Within PET-OMat-S (machine-learned potential), rhombohedral CdSnSbBi in R3m (+0.75% (0001) biaxial strain) is found to have a volume of 39 Å³ per atom.
trigonal TiZrHfO6 in P3m1 was studied in r2SCAN+rVV10 (remark: doubtful: it includes the strain energy of another functional's geometry), where its ΔEf equals -3.6 eV atom⁻¹.
Within GW (G0W0@PBE), rhombohedral calcium cyanamide in R-3m is found to have a calculated lowest direct bandgap of 6.104 eV.
Within PBEsol, monoclinic GeSi6C in Cm is found to have an average distance from the Ge site to its 4 nearest neighbors of 2.406 Å.
cubic SnAgNi2 in Fm-3m (+3% uniaxial deformation along [111]) was studied in LDA, where its density of states within about 0.2 eV of the Fermi energy equals 0.544 states/eV per atom, its mean Fermi velocity ⟨vF⟩ equals 6.290 10⁵ m/s, its strain energy per atom equals 7.037 meV atom⁻¹ and its longitudinal stress in uniaxial tension (+) or compression (−) equals 5.085 GPa.
cubic CdMg2 in Fm-3m was studied in PET-OMAD-S (machine-learned potential), where its ΔEf equals 0.0 eV atom⁻¹.
Within PBEsol+U, tetragonal Al2YLaO6 in I-42m is found to have a calculated bandgap of 3.6 eV.
Within PBE+U, orthorhombic Pt3Gd2Si2 in Pbam is found to have a total magnetic moment per atom of 0.0 μB per atom.